Simulation summary

At the r2SCAN+rVV10 level, the (001) face of MgHf3S6 (space group C2/m, monoclinic) shows a work function φ of 3.6 eV.
At the PBEsol level, the (112) surface of Ba4ScO4 (space group I4/m) shows a work function φ of 2.3 eV.
According to r²SCAN, the (111) face of ordered Hg0.5Cd0.5In (space group P4/mmm, tetragonal) has a work function φ of 4.0 eV.
According to r²SCAN, the (110) face of YMgZn2 (space group Fm-3m, cubic) has a work function φ of 3.9 eV.
At the r²SCAN level, the (21-32) face of Hf5Al3N (space group P63/mcm, hexagonal) shows a work function φ of 3.6 eV.
At the r²SCAN level, the (0001) face of Nb2CH (space group R-3m, rhombohedral) shows a work function φ of 4.5 eV.
At the r²SCAN level, the (20-25) face of La2NiIr3 (space group R-3m, rhombohedral) (non-spin-polarized) shows a work function φ of 3.2 eV.
According to r²SCAN, the (0001) face of Pt3In2Se2 (space group R-3m, rhombohedral) has a work function φ of 4.5 eV.
According to r²SCAN, the (110) face of Sr2Rh (space group I4/mcm, tetragonal) has a work function φ of 2.5 eV.
At the PBEsol level, the (001) face of U2Cr2C3 (space group C2/m, monoclinic) (non-spin-polarized) shows a work function φ of 3.7 eV.
At the PBEsol level, the (111) surface of WRe (space group P4/nmm) shows a work function φ of 4.4 eV.
According to r²SCAN, the (110) surface of Li2CaO (space group P4/nmm) has a work function φ of 2.4 eV.
At the PBEsol level, the (100) face of ordered In0.5Ga0.5 (space group P4/mmm, tetragonal) shows a work function φ of 4.1 eV.
According to PBEsol, the (10-10) face of Sc2Nb2AlC3 (space group P63/mmc, hexagonal) has a work function φ of 3.0 eV.
At the r²SCAN level, the (001) surface of C49 HfSi2 (space group Cmcm) shows a work function φ of 4.4 eV. Measurements on HfSi2 (Cmcm) find a work function of 4.51 eV (298 K).
According to r²SCAN, the (010) surface of Ti5Sn2H8 (space group Cmmm) has a work function φ of 4.8 eV.
At the r²SCAN level, the (201) face of Ag3IO6 (space group C2/m, monoclinic) shows a work function φ of 5.9 eV.
At the r²SCAN level, the (0001) surface of WC-type HfS (space group P-6m2) shows a work function φ of 5.0 eV.
According to r²SCAN, the (112) face of HoScPd (space group Pnma, orthorhombic) has a work function φ of 3.5 eV.
At the r²SCAN level, the (11-20) face of LiNiGa (space group P-3m1, trigonal) (non-spin-polarized) shows a work function φ of 4.2 eV.
According to r²SCAN, the (105) face of Y3As2Se (space group Immm, orthorhombic) has a work function φ of 3.0 eV.
At the r²SCAN level, the (10-14) face of MgGa2As2 (space group R-3m, rhombohedral) shows a work function φ of 4.0 eV.
At the r²SCAN level, the (11-26) face of YZr2B6 (space group P6/mmm, hexagonal) shows a work function φ of 3.5 eV.
According to r²SCAN, the (113) face of CeMg2Si2-type BaPd2As2 has a work function φ of 3.5 eV.